Computed values

According to DFT-PBEsol, L10 PdNi (P4/mmm, tetragonal) (remark: doubtful: the cell and its end members may not have kept one structure) has an enthalpy of mixing ΔH_mix with respect to pure Fm-3m nickel and Fm-3m palladium of 34.73 meV atom⁻¹.